When the etch step (*Si)GeI3 + H(g) → *Si• + GeHI3(g) (H• breaking the last Ge-Si back bond, from the Ge side) on Si(111) whose top-layer Si atoms each carry one H (1.15 nm² cell) is calculated with transition-state theory on HSE06-D3(BJ)//r²SCAN+rVV10 with a ωB97M-V cluster correction (remark: r2SCAN+rVV10 missed its lab check on barriers; semilocal DFT tends to lower or remove radicals' barriers), the log10 of the rate of passing over the activation barrier in s⁻¹ per available site, gas reactant at 1 Torr, 25 °C is -1.6, the log10 of the rate of passing over the activation barrier in s⁻¹ per available site, gas reactant at 1 Torr, 250 °C is 1.4 and the log10 of the rate of passing over the activation barrier in s⁻¹ per available site, gas reactant at 1 Torr, 600 °C is 3.0.